Simulation summary

r2SCAN meta-GGA gives Al2Au2La [P4/nmm, #129] an electrons per atom (filled shells, Al 3p) of 2.3 and a band centre from the Fermi level (filled shells, Al 3p) of -2.97 eV.
r2SCAN+U predicts that Ag2F8FeSr [P2/m, #10] has a mean Bader basin volume (Ag) of 17.3 Å³, a mean Bader basin volume (Sr) of 16.9 Å³, a mean Bader basin volume (Fe) of 7.4 Å³ and a mean Bader basin volume (F) of 13.9 Å³.
r2SCAN meta-GGA predicts that CdCu2SSe3Sn [Cm, #8] has an elastic constant (C44) of 31.0 GPa, an elastic constant (C55) of 31.1 GPa, an elastic constant (C66) of 13.4 GPa, an elastic constant (C15) of -0.3 GPa, an elastic constant (C25) of 0.3 GPa and an elastic constant (C35) of -0.1 GPa.
r2SCAN+rVV10 predicts that Ce2Rb3ScTe6 [C2/m, #12] has an energy above hull of 15 meV/atom, a cohesive energy of 4.12 eV/atom, a density of 4.94 g/cm³ and a formation energy with spin-orbit coupling of -1.579 eV/atom.
r2SCAN+U gives Y2Co(SO4)2(TeO3)2 [P-1] a mean electron effective mass of 45.00 m_e.
r2SCAN meta-GGA gives AuCoSe4 [P2/m, #10] an elastic constant (C11) of 83.7 GPa, an elastic constant (C12) of 31.2 GPa, an elastic constant (C13) of 14.7 GPa, an elastic constant (C22) of 159 GPa, an elastic constant (C23) of 38.2 GPa and an elastic constant (C33) of 95.7 GPa.
r2SCAN+rVV10 gives Ba4LaS5 [I4/m, #87] a band centre from the Fermi level (filled shells, S 3p) of -3.84 eV.
r2SCAN meta-GGA gives ZrCoRuSi2 [I-4m2] an interband ε2 (3 eV) of 12 and an interband ε2 (5 eV) of 10.